{"formula": "Mg₃Fe₄V₆O₂₄", "sg": "P-1, No. 2", "xc": "r²SCAN+U and HSE06", "remark": "has imaginary modes", "electronic part of the relative permittivity (εel)": 4.16, "refraction index": 2.04, "n_max − n_min": 0.075, "normal-incidence reflectivity from ε∞": 0.117, "electronic polarizability [Å³ per formula unit]": 56.5, "ωLO,max [1/cm]": 1038}
{"formula": "Ni₂V₂O₇", "sg": "P2₁/c, No. 14", "xc": "HSE06", "electronic part of the relative permittivity (εel)": 4.45, "refraction index": 2.11, "n_max − n_min": 0.124, "normal-incidence reflectivity from ε∞": 0.127, "electronic polarizability [Å³ per formula unit]": 16.0}
{"formula": "MgNiO₂", "sg": "I4₁/amd, No. 141", "xc": "HSE06", "electronic part of the relative permittivity (εel)": 3.98, "refraction index": 1.99, "n_max − n_min": 0.081, "normal-incidence reflectivity from ε∞": 0.110, "electronic polarizability [Å³ per formula unit]": 4.37}
{"formula": "half-Heusler FeTiTe", "xc": "r²SCAN", "electronic part of the relative permittivity (εel)": 19.2, "ionic dielectric constant": 16.1, "refraction index": 4.38, "n_max − n_min": 0.000, "normal-incidence reflectivity from ε∞": 0.395, "electronic polarizability [Å³ per formula unit]": 10.2}
{"formula": "BaCa2ZnSe4", "sg": "Cmcm", "xc": "HSE06", "electronic part of the relative permittivity (εel)": 5.27, "refraction index": 2.30, "n_max − n_min": 0.036, "normal-incidence reflectivity from ε∞": 0.154, "electronic polarizability [Å³ per formula unit]": 30.2}
{"formula": "C₉H₇BrCuN₃O₂", "sg": "P-1, No. 2", "xc": "HSE06", "electronic part of the relative permittivity (εel)": 3.34, "refraction index": 1.83, "n_max − n_min": 0.463, "normal-incidence reflectivity from ε∞": 0.085, "electronic polarizability [Å³ per formula unit]": 24.4}
{"formula": "cubic KY₃F₁₀", "xc": "r²SCAN", "electronic part of the relative permittivity (εel)": 2.34, "ionic dielectric constant": 7.07, "refraction index": 1.53, "n_max − n_min": 0.000, "normal-incidence reflectivity from ε∞": 0.044, "electronic polarizability [Å³ per formula unit]": 14.1, "experimental value": "refractive index = 1.4856 (cubic, at 600 nm, 300 K)"}
{"formula": "ZnNiFe₄O₈", "sg": "R3m, No. 160", "xc": "r²SCAN+U and HSE06", "electronic part of the relative permittivity (εel)": 5.02, "ionic dielectric constant": 9.01, "refraction index": 2.24, "n_max − n_min": 0.067, "normal-incidence reflectivity from ε∞": 0.146, "electronic polarizability [Å³ per formula unit]": 20.3}
{"formula": "Cs₂VF₆", "sg": "Immm, No. 71", "xc": "HSE06", "electronic part of the relative permittivity (εel)": 2.13, "refraction index": 1.46, "n_max − n_min": 0.005, "normal-incidence reflectivity from ε∞": 0.035, "electronic polarizability [Å³ per formula unit]": 11.9}
{"formula": "AgGa₅S₈", "sg": "P-42m, No. 111", "xc": "HSE06", "electronic part of the relative permittivity (εel)": 5.33, "refraction index": 2.31, "n_max − n_min": 0.009, "normal-incidence reflectivity from ε∞": 0.156, "electronic polarizability [Å³ per formula unit]": 43.1}
{"formula": "K2PbO2", "sg": "P-1", "xc": "r²SCAN", "electronic part of the relative permittivity (εel)": 3.53, "ionic dielectric constant": 4.10, "refraction index": 1.88, "n_max − n_min": 0.113, "normal-incidence reflectivity from ε∞": 0.093, "electronic polarizability [Å³ per formula unit]": 12.3}
{"formula": "Mg₂TaN₃", "sg": "C2/m, No. 12", "xc": "r²SCAN", "electronic part of the relative permittivity (εel)": 7.31, "ionic dielectric constant": 50.5, "refraction index": 2.70, "n_max − n_min": 0.362, "normal-incidence reflectivity from ε∞": 0.212, "electronic polarizability [Å³ per formula unit]": 10.1}
{"formula": "CaFe₂O(BO₃)₂", "sg": "R32, No. 155", "xc": "r²SCAN+U and HSE06", "electronic part of the relative permittivity (εel)": 2.91, "ionic dielectric constant": 3.32, "refraction index": 1.71, "n_max − n_min": 0.086, "normal-incidence reflectivity from ε∞": 0.068, "electronic polarizability [Å³ per formula unit]": 15.9}
{"formula": "Mg(HSeO₃)₂", "sg": "P2₁/c, No. 14", "xc": "r²SCAN", "electronic part of the relative permittivity (εel)": 2.92, "ionic dielectric constant": 2.94, "refraction index": 1.71, "n_max − n_min": 0.075, "normal-incidence reflectivity from ε∞": 0.068, "electronic polarizability [Å³ per formula unit]": 12.4}
{"formula": "GeSb₄Te₆S", "sg": "P-3m1, No. 164", "xc": "r²SCAN and r²SCAN+rVV10", "electronic part of the relative permittivity (εel)": 35.0, "ionic dielectric constant": 304, "refraction index": 5.91, "n_max − n_min": 1.665, "normal-incidence reflectivity from ε∞": 0.505, "electronic polarizability [Å³ per formula unit]": 80.2}
{"formula": "MnAlF5", "sg": "C2/c", "xc": "HSE06", "electronic part of the relative permittivity (εel)": 2.04, "refraction index": 1.43, "n_max − n_min": 0.010, "normal-incidence reflectivity from ε∞": 0.031, "electronic polarizability [Å³ per formula unit]": 5.16}
{"formula": "MnInTaO₆", "sg": "P4₂nm, No. 102", "xc": "r²SCAN+U and HSE06", "electronic part of the relative permittivity (εel)": 5.54, "ionic dielectric constant": 15.7, "refraction index": 2.35, "n_max − n_min": 0.107, "normal-incidence reflectivity from ε∞": 0.163, "electronic polarizability [Å³ per formula unit]": 14.5}
{"formula": "SmCu₃Fe₄O₁₂", "sg": "Im-3, No. 204", "xc": "r²SCAN+U and HSE06", "electronic part of the relative permittivity (εel)": 7.69, "ionic dielectric constant": 14.9, "refraction index": 2.77, "n_max − n_min": 0.000, "normal-incidence reflectivity from ε∞": 0.221, "electronic polarizability [Å³ per formula unit]": 33.2}
{"formula": "Ba₄B₁₁O₂₀F", "sg": "Cmc2₁, No. 36", "xc": "HSE06", "electronic part of the relative permittivity (εel)": 2.61, "refraction index": 1.62, "n_max − n_min": 0.015, "normal-incidence reflectivity from ε∞": 0.055, "electronic polarizability [Å³ per formula unit]": 36.4}
{"formula": "wurtzite AlP", "sg": "P6₃mc, No. 186", "xc": "HSE06", "electronic part of the relative permittivity (εel)": 7.26, "refraction index": 2.69, "n_max − n_min": 0.054, "normal-incidence reflectivity from ε∞": 0.210, "electronic polarizability [Å³ per formula unit]": 6.64, "experimental value": "AlP (F-43m): refractive index = 3.027 (at 506 nm, at the band gap energy); AlP (zinc-blende, F-43m): electronic permittivity = 7.5"}
{"formula": "CuGaAl₄Se₈", "sg": "P-42m, No. 111", "xc": "r²SCAN", "electronic part of the relative permittivity (εel)": 6.22, "ionic dielectric constant": 2.63, "refraction index": 2.49, "n_max − n_min": 0.074, "normal-incidence reflectivity from ε∞": 0.183, "electronic polarizability [Å³ per formula unit]": 50.6}
{"formula": "Ba3CoTa2O9", "sg": "P-3m1", "xc": "r²SCAN+U and HSE06", "electronic part of the relative permittivity (εel)": 4.33, "ionic dielectric constant": 24.0, "refraction index": 2.08, "n_max − n_min": 0.015, "normal-incidence reflectivity from ε∞": 0.123, "electronic polarizability [Å³ per formula unit]": 25.9}
{"formula": "GaSb", "sg": "P42/mnm", "xc": "r²SCAN and r²SCAN+rVV10", "remark": "has imaginary modes", "electronic part of the relative permittivity (εel)": 13.5, "ionic dielectric constant": 1.04, "refraction index": 3.67, "n_max − n_min": 0.179, "normal-incidence reflectivity from ε∞": 0.327, "electronic polarizability [Å³ per formula unit]": 11.6, "experimental value": "GaSb (F-43m): electronic permittivity = 14.4 (table mostly at 300 K), refractive index = 3.8 (at 2200 nm)"}
{"formula": "perovskite TmCrO₃", "xc": "r²SCAN+U and HSE06", "electronic part of the relative permittivity (εel)": 4.57, "ionic dielectric constant": 10.9, "refraction index": 2.14, "n_max − n_min": 0.040, "normal-incidence reflectivity from ε∞": 0.131, "electronic polarizability [Å³ per formula unit]": 6.89}
{"formula": "Ba₃Bi₂O₈", "sg": "R-3m, No. 166", "xc": "HSE06", "electronic part of the relative permittivity (εel)": 3.78, "refraction index": 1.94, "n_max − n_min": 0.060, "normal-incidence reflectivity from ε∞": 0.103, "electronic polarizability [Å³ per formula unit]": 27.7}
{"formula": "NiGa₂Se₄", "sg": "P-3m1, No. 164", "xc": "r²SCAN+rVV10 and PBEsol+U", "electronic part of the relative permittivity (εel)": 8.98, "ionic dielectric constant": 2.12, "refraction index": 3.00, "n_max − n_min": 0.306, "normal-incidence reflectivity from ε∞": 0.250, "electronic polarizability [Å³ per formula unit]": 27.3}
{"formula": "Ga4GeS7", "sg": "Pc", "xc": "HSE06", "electronic part of the relative permittivity (εel)": 5.26, "refraction index": 2.29, "n_max − n_min": 0.144, "normal-incidence reflectivity from ε∞": 0.154, "electronic polarizability [Å³ per formula unit]": 38.9}
{"formula": "LaCoIrO₆", "sg": "P312, No. 149", "xc": "r²SCAN+U and HSE06", "electronic part of the relative permittivity (εel)": 6.37, "ionic dielectric constant": 13.3, "refraction index": 2.52, "n_max − n_min": 0.370, "normal-incidence reflectivity from ε∞": 0.187, "electronic polarizability [Å³ per formula unit]": 17.6}
{"formula": "SrV₄O₁₀", "sg": "Cm, No. 8", "xc": "HSE06", "electronic part of the relative permittivity (εel)": 6.68, "refraction index": 2.59, "n_max − n_min": 1.490, "normal-incidence reflectivity from ε∞": 0.196, "electronic polarizability [Å³ per formula unit]": 30.1}
{"formula": "fergusonite YNbO4", "sg": "C2/c", "xc": "r²SCAN", "electronic part of the relative permittivity (εel)": 4.47, "ionic dielectric constant": 15.1, "refraction index": 2.11, "n_max − n_min": 0.113, "normal-incidence reflectivity from ε∞": 0.128, "electronic polarizability [Å³ per formula unit]": 9.45}
{"formula": "MgGaF5", "sg": "C2221", "xc": "HSE06", "electronic part of the relative permittivity (εel)": 2.08, "refraction index": 1.44, "n_max − n_min": 0.019, "normal-incidence reflectivity from ε∞": 0.033, "electronic polarizability [Å³ per formula unit]": 4.85}
{"formula": "Ba₄BiPO", "sg": "I4mm, No. 107", "xc": "HSE06", "electronic part of the relative permittivity (εel)": 7.68, "refraction index": 2.77, "n_max − n_min": 0.087, "normal-incidence reflectivity from ε∞": 0.221, "electronic polarizability [Å³ per formula unit]": 39.9}